Calculated properties

crystal; system; method; remark; result
ZB InP; point defect Ir_{In}, net spin moment: 1 μB for charge +1, 2 μB for charge 0; DD-r²SCAN; the spin is unsure; "(1+/0) charge transition level above the VBM 0.74 eV; (1+/0) charge transition level below the CBM 0.74 eV"
In-Ga-Zn oxide (amorphous, 4:1:1 metal atomic ratio); "O atom (neighbours Ga at 1.79 Å (which has 4 O), In at 2.08 Å (5 O), In at 2.17 Å (6 O); 2.7 Å from the defect) at an O vacancy holding one H (charge +1; as H on metal; the missing O was bonded to 2 In and 1 Ga; nearest metals In at 2.0 Å, In at 2.2 Å, Ga at 2.9 Å, In at 3.3 Å and In at 3.9 Å)"; r²SCAN; "such values missed their lab check; a learned potential made the glass; includes a lasting rearrangement of the glass"; "¹⁷O QCC (C_Q) -3.85 MHz; EFG asymmetry parameter η 0.66"